First-principles data

crystal & space group & system & method & remark & 200 K lattice thermal conductivity [W/mK] & 400 K lattice thermal conductivity [W/mK] & 600 K lattice thermal conductivity [W/mK] \\
\hline
ZnInGaO₄ & R3m, #160 & lead-for-gallium substitution, ordered structure, charge state +1, phonon-carrier scattering neglected, defect concentration 1×10²⁰ cm⁻³, directionally averaged & r²SCAN + T-matrix and Boltzmann transport & this method missed its lab check on dopants that give free carriers; the defect's scattering is probably a little low; the real, disordered material conducts heat much less well & 28.3 & 13.5 & 8.95 \\
Ge & - & boron interstitial, N_defect = 1e20 cm^-3, charge state -1, free-carrier scattering omitted & r²SCAN + T-matrix and Boltzmann transport & this method missed its lab check on dopants that give free carriers; rough, as its electronic state depends on the k-points & 37.6 & 23.1 & 17.0 \\
4H-SiC & - & titanium-for-carbon substitution, 4H, hexagonal C site, q=+1, 1 unpaired e⁻, Ti in a vacancy–interstitial-like position, 1·10²⁰ defects per cm³, free-carrier scattering neglected, orientation average & r²SCAN + T-matrix and Boltzmann transport & this method missed its lab check on dopants that give free carriers; the defect's scattering is probably a little low; leaves out scattering by the defect's spin or reorientation & 273 & 117 & 80.9 \\
ZnO & - & cobalt-for-zinc substitution, charge state +1, 4 unpaired electrons, free-carrier scattering neglected, defect concentration 1 × 10²⁰ cm⁻³, directionally averaged & HSE06 (partly with r²SCAN force constants) + T-matrix and Boltzmann transport & the same calculation in r2SCAN missed its lab check on dopants that give free carriers; the defect's scattering is probably a little low; leaves out scattering by the defect's spin or reorientation; the change in the bonds probably reaches beyond the atoms calculated & 81.2 & 34.5 & 21.0 \\
ZnTe & F-43m & As on Zn's site, charge +1, no free-carrier scattering, 1e20 defects/cm³ & r²SCAN + T-matrix and Boltzmann transport & this method missed its lab check on dopants that give free carriers; the defect's scattering is probably a little low & 12.0 & 7.00 & 4.89 \\
wurtzite AlN & P63mc & W on Al's site, charge +2, 1 unpaired electron, no free-carrier scattering, 1e20 defects/cm³, averaged over directions & HSE06 (partly with r²SCAN force constants) + T-matrix and Boltzmann transport & the same calculation in r2SCAN missed its lab check on dopants that give free carriers; the defect's scattering is probably a little low; leaves out scattering by the defect's spin or reorientation; from a small supercell, whose images affect the defect strongly; the force constants are rough & 110 & 77.6 & 60.1 \\